We ran DFT-PBEsol on holmium bismuthide (No. 225) (remark: not the ground state) and found that its net magnetic moment μ is 1.86 μB/atom.
When Si2CGe (No. 115) is calculated with DFT-PBE, the bulk modulus B_0 is 115 GPa.
When CuPt2Fe (No. 123) is calculated with DFT-PBEsol (remark: not the ground state), the net magnetic moment μ is 0.99 μB/atom.
When Cd2Zn2S3Se (P3m1) is calculated with MACE-MPA-0 (machine-learned potential), the formation energy from the elements is -0.68 eV/atom.